Simulation summary

Sr6Se5S (C2/m) (at 600 K) was studied in r2SCAN+rVV10, where its lattice thermal conductivity (κl) along [100] equals 4.5 W/(m·K), its κL along b equals 4.2 W/(m·K) and its c-axis lattice thermal conductivity equals 4.5 W/(m·K). Ag2SnF8 (C2/m) was studied in HSE06, where its electronic dielectric constant equals 2.72, its refractive index equals 1.65, its birefringence magnitude equals 0.222, its below-gap reflectance equals 0.060 and its electronic contribution to the polarizability equals 13.4 Å³ per formula unit. Within r2SCAN, Ag2Pt3O8 (C2/m) (remark: may be too low, without LO-TO splitting) is found to have a frequency of the highest phonon mode of 628 1/cm. ordered Mg0.75Cd0.25S (P-43m) (300 K) was studied in r2SCAN, where its ω at 50% κph accumulation (100 nm grains) equals 101 1/cm and its ω at 90% κph accumulation (100 nm grains) equals 188 1/cm. Ba3SnS4 (Pmm2) was studied in r2SCAN, where its refractive index for light polarized along the a axis equals 2.617, its refractive index for light polarized along the b axis equals 2.404 and its refractive index for light polarized along the c axis equals 2.384. Within r2SCAN, monoclinic La2SiO5 is found to have a static dielectric constant κ of 14.7. Within r2SCAN+rVV10, InAlS3 (Cmc21) is found to have a vibrational free energy at 50 K of 44 meV/atom, a vibrational free energy at 100 K of 41 meV/atom, a vibrational free energy at 200 K of 26 meV/atom, a vibrational free energy at 298 K of 2 meV/atom, a vibrational free energy at 600 K of -113 meV/atom and a vibrational free energy at 1000 K of -323 meV/atom. Within HSE06 + spin-orbit coupling, valence-band holes in PbZrO4 (I41md) is found to have a Seebeck coefficient (1e+18 cm⁻³ doping, 600 K) of 673 uV/K, a Seebeck coefficient (1e+19 cm⁻³ doping, 600 K) of 475 uV/K, a Seebeck coefficient (1e+20 cm⁻³ doping, 600 K) of 282 uV/K and a Seebeck coefficient (1e+21 cm⁻³ doping, 600 K) of 129 uV/K.